crystal  theory  result
VN(100)/MoN(10-10) interface  r2SCAN+rVV10  minimum interfacial distance 2.00 Å
TiC(100)/BaSnO3(100) interface, fit 2  r2SCAN+rVV10  minimum interfacial distance 1.90 Å; interfacial dipole energy 0.447 eV
CaAg(010)/K3Sb(0001) interface, fit 4  r2SCAN+rVV10  minimum interfacial distance 3.26 Å; interfacial dipole energy 1.50 eV
P63/mmc Hf(0001) on P63mc GaN(0001)B, fit 3  r2SCAN+rVV10  minimum interfacial distance 2.37 Å; interfacial dipole energy -0.106 eV
Cu(111)/La2Pd2O5(100) interface  r2SCAN+rVV10  minimum interfacial distance 2.01 Å; interfacial dipole energy 1.72 eV
Au(111)/CaPdF6(01-12) interface  r2SCAN+rVV10  minimum interfacial distance 2.40 Å; interfacial dipole energy -1.44 eV
Au(111)/ZnO(11-20) interface  r2SCAN+rVV10  minimum interfacial distance 2.39 Å; interfacial dipole energy 0.111 eV
CuAl(001)/AlSb(100) interface, fit 2  r2SCAN+rVV10  minimum interfacial distance 2.38 Å; interfacial dipole energy -0.803 eV